crystal  symmetry  system  theory  average volume per atom [Å³ per atom]
hexagonal Ga2GeN  P63/mmc, no. 194  under 3 GPa pressure  PET-OMat-S (machine-learned potential)  14.2
cubic SnIn2  Fm-3m, no. 225  -  r²SCAN  30.8
monoclinic C14H8S2  P21/c, no. 14  under 4 GPa pressure  HSE06+D3  9.2
trigonal HfTa2S4Te2  P3m1, no. 156  -  r2SCAN+D3(BJ)  22.3
ZrSnO4  I41md  -  HSE  12.5
rhombohedral Hg6PbTe7  R3m, no. 160  -  PET-OMAD-S (machine-learned potential)  36.1
trigonal Pd2ZrBaSb2  P-3m1, no. 164  -  r²SCAN  24.9
Li2PbCrO4  I-42m  -  AM05+U  12.1